Computed values

r2SCAN+U shifted to the HSE06 gap gives V3O13P3 in P21/m a calculated onset above band gap of 0.07 eV, an onset of direct absorption at 10 per μm of 2.05 eV, a direct absorption at 589 nm of 19 per μm and an efficiency of an ideal solar cell 0.5 μm thick by direct absorption of 23.2 %. r2SCAN+U gives NiPbTl2O6 in C2 a volume of 12.9 Å³/atom. DFT-r2SCAN predicts that FeMnYB2 in I-4m2 has a field gradient Vzz (Y) of -7.63 ×10²¹ V/m², a field gradient's asymmetry (Y) of 0.00, a field gradient Vzz (Mn) of 3.32 ×10²¹ V/m², a field gradient's asymmetry (Mn) of 0.00, a quadrupole coupling size (Mn) of 26.5 MHz and a highest NQR line (Mn) of 7.95 MHz. r2SCAN+rVV10 gives ZnBaCl4 in Pnna a bulk over shear modulus of 2.64, a longitudinal sound speed of 3.45 km/s, a transverse sound speed of 1.73 km/s, a mean sound speed of 1.94 km/s, a Debye temperature of 191 K and a minimum lattice thermal conductivity of 0.42 W/(m K).